Simulation summary

| Formula | Theory | Remark | Result |
|---|---|---|---|
| amorphous-SiO2/mostly crystalline HfO2 interface with a layer of tin oxide | DFT-r2SCAN | a learned potential made the glass | ΔVt -0.005 V; thickness gain 2.793 Å; relative energy per cation (crystalline oxide = 0) 0.857 eV |
| FeCo (110) on YSF (0001) | r2SCAN+rVV10 | - | shortest distance across the interface 2.00 Å; interface dipole (ID) -0.15 eV |
| SrHfO3/AgNbO3 on NdScO3(001) | a dielectric-dependent hybrid+SOC | this method failed a lab check: barrier for electrons | conduction band offset ΔE_c (positive if lower in SrHfO3) -2.832 eV |
| PrMg2 (110) on NiGe (101) | r2SCAN+rVV10 | - | interface separation energy 2.54 J m⁻²; shortest distance across the interface 2.53 Å; contact potential difference V_CPD -1.41 eV |
| MoSi2 deposited on InGaP2 (001) | r2SCAN with HSE06 band edges | this method failed a lab check: a barrier's change between two contacts on one III–V crystal; this method failed a lab check: a barrier's change between two nitrides or other such compounds on Si or Ge | n-type barrier height 0.89 eV; p-type barrier height 0.84 eV |
| a-Pr0.6Mg0.4O1.3/GaN interface | dielectric-dependent PBE0 | a learned potential made the glass; 4f levels left out | calculated band gap of the dielectric 5.046 eV |
| Cu2GeTe3 (010) on MnTiO3 (10-14) | r2SCAN+rVV10 | - | shortest distance across the interface 1.99 Å; interface dipole (ID) 0.04 eV |
| In0.6875Ga0.3125As0.0625P0.75Sb0.1875/CdS grown on InP(110) | HSE06+SOC | - | valence band offset ΔE_v (positive if lower in CdS) 1.329 eV; calculated band gap of In0.6875Ga0.3125As0.0625P0.75Sb0.1875 0.983 eV; calculated band gap of CdS 2.087 eV |
| Ti5Si4 (100) on Y2SiO5 (10-1) | r2SCAN+rVV10 | this method failed a lab check: work of separation | interface separation energy 1.89 J m⁻² |
| amorphous Ga0.8Ti0.2O1.6 on 4H-SiC | dielectric-dependent PBE0 | a learned potential made the glass | calculated band gap of the dielectric 5.013 eV |
| FeCo (110) on top of trigonal La2O3 (01-11) | r2SCAN+rVV10 with HSE06 band edges | this method failed a lab check: a barrier's change between two metals on one substrate | n-type barrier height 2.21 eV; p-type barrier height 3.07 eV |
| Yb (111) on CaF2 (111) | r2SCAN+rVV10 | this method failed a lab check: work of separation | interface separation energy 0.87 J m⁻² |
| YIr2 on InAs(001) | DFT-r2SCAN | - | specific interface energy γ_i 0.32 J m⁻² |
| GaAs0.4375P0.5625/Si0.03125Ge0.96875 on GaAs0.3125P0.6875(110) | HSE06+SOC | this method failed a lab check: barrier for electrons | conduction band offset ΔE_c (positive if lower in GaAs0.4375P0.5625) -0.479 eV |
| Ir3Mg on an a-HfO2 substrate | r2SCAN with HSE06 band edges | a learned potential made the glass; doubtful | p-type barrier height 3.765 eV |
| LaPb3 (111) on Ge (111) | r2SCAN+rVV10 | this method failed a lab check: work of separation | interface separation energy 1.73 J m⁻² |
| InAs (110)/InGaAs2 (112) [zincblende (110)] interface, lattice match 2 | r2SCAN+rVV10 with HSE06 band edges | not checked against measurements | valence band offset ΔE_v (positive if lower in InGaAs2) -0.05 eV; conduction band offset ΔE_c (positive if lower in InGaAs2) -0.32 eV |
| Rh3Pd on an a-Al2O3 substrate | DFT-r2SCAN | a learned potential made the glass | workfunction of the detached gate metal 4.759 eV; work of adhesion W_ad for rigid separation 1.085 J m⁻² |
| hexagonal MoS2 (0001) on SnO (001) | r2SCAN+rVV10 | - | interface separation energy 0.28 J m⁻²; shortest distance across the interface 3.81 Å; interface dipole (ID) 0.33 eV |
| AlP/Al0.75Ga0.25P on Al0.75Ga0.25P(001) | HSE06+SOC | - | conduction band offset ΔE_c (positive if lower in AlP) 0.145 eV; valence band offset ΔE_v (positive if lower in Al0.75Ga0.25P) -0.142 eV; calculated band gap of AlP 2.239 eV; calculated band gap of Al0.75Ga0.25P 2.242 eV |
| Pt2Si (100) on top of BaS (100) | r2SCAN+rVV10 with HSE06 band edges | this method failed a lab check: a barrier's change between two metals on one substrate | n-type barrier height 0.87 eV; p-type barrier height 2.19 eV |
| a-Hf0.7Ti0.3O2/GaN interface | r2SCAN with hybrid band edges | a learned potential made the glass; this method failed a lab check: barrier for electrons | electron injection barrier 1.182 eV |
| Mo0.5W0.5Se2 on HfS2 | HSE06 with r2SCAN's spin-orbit shift | - | calculated band gap of HfS2 2.007 eV; calculated band gap of Mo0.5W0.5Se2 1.759 eV |
| Sn (100)/FeB-structured TiSi (210) stack | r2SCAN+rVV10 | - | work of interfacial separation per unit area 1.50 J m⁻²; W_ad (capped at 2γ_metal) 1.19 J m⁻²; wetting angle θ 0 degrees; separation between the metal and substrate slabs 2.18 Å |
| Al(001) on Hf-ended SrHfO3(101) (orthorhombic perovskite structure) | r2SCAN+rVV10 with HSE06 band edges | - | n-type barrier height 1.69 eV |
| VFeSb (110) on KHgF3 (110) | r2SCAN+rVV10 | - | interface separation energy 2.34 J m⁻²; shortest distance across the interface 1.81 Å; interface dipole (ID) -1.28 eV |
| P-3m1 Ge2Sb2Te5(0001) on P-3m1 MgAl2C2(0001) | r2SCAN+rVV10 with HSE06 band edges | - | valence band offset ΔE_v (positive if lower in MgAl2C2) 0.16 eV; conduction band offset ΔE_c (positive if lower in MgAl2C2) -2.04 eV |
| ZrNi2Ga deposited on In2AsP (110) | DFT-r2SCAN | - | specific interface energy γ_i 0.16 J m⁻² |
| NbSn2 deposited on SiGe (001) | DFT-r2SCAN | - | specific interface energy γ_i 0.94 J m⁻² |
| monolayer HfSe2 on Ru(10-10) | r2SCAN+rVV10 with HSE06 band edges | this method failed a lab check: a barrier's change between two contacts, against spectra | n-type barrier height 0.301 eV; p-type barrier height 0.835 eV |
| Cmc21 Zn2PN3(100) on P41212 SiO2(101) | r2SCAN+rVV10 | - | shortest distance across the interface 1.83 Å |
| F-43m BeS(100) on R-3m CdCN2(01-12) | r2SCAN+rVV10 | - | interface separation energy 0.95 J m⁻²; shortest distance across the interface 1.64 Å; interface dipole (ID) 0.60 eV |